First-principles data

Task: estimate the LAK on r²SCAN geometries result for a Zn atom (bonded to 3 O; 3.78 Å from the defect) at an O vacancy (charge +2; the missing O was bonded to 3 Ga; nearest metals Ga at 1.8 Å, Ga at 2.2 Å, Ga at 2.5 Å, Zn at 2.9 Å and Zn at 3.8 Å) in amorphous gallium zinc oxide with an atomic Ga:Zn ratio of 1:1 (remark: such values missed their lab check; a learned potential made the glass; includes a lasting rearrangement of the glass).
Answer: quadrupole coupling C_Q of ⁶⁷Zn 49.2 MHz

Q: What does r2SCAN meta-GGA give for a Zn atom (bonded to 4 O; 3.45 Å from the defect) at interstitial H (charge +1; as a hydroxyl; nearest metals Zn at 2.3 Å, Zn at 2.5 Å, Ga at 2.6 Å, Zn at 2.8 Å and Zn at 2.9 Å) in amorphous gallium zinc oxide with an atomic Ga:Zn ratio of 1:2 (remark: such values missed their lab check; a learned potential made the glass)?
A: The quadrupole coupling C_Q of ⁶⁷Zn is 21.1 MHz and the field-gradient asymmetry η is 0.37.